compound; symmetry; case; method; result
CsCl-type RuV; -; +3% uniaxial deformation along [111]; HSE06; "density of states within about 0.2 eV of the Fermi level 1.183 states/eV per atom; mean Fermi velocity 4.019 10⁵ m/s; energy relative to the unstrained cell 5.339 meV/atom; uniaxial stress, positive in tension 5.627 GPa"
NiWTa2; No. 123; -; LAK; "density of states within about 0.2 eV of the Fermi level 0.865 states/eV per atom; mean Fermi velocity 3.262 10⁵ m/s"
Ir3Ru; No. 47; -; vdW-DF-cx; "density of states within about 0.2 eV of the Fermi level 0.955 states/eV per atom; mean Fermi velocity 5.388 10⁵ m/s; energy relative to the I4/mmm structure 7.45 meV/atom"
AlCuHf; No. 71; -; r2SCAN+SOC; density of states within about 0.2 eV of the Fermi level 0.643 states/eV per atom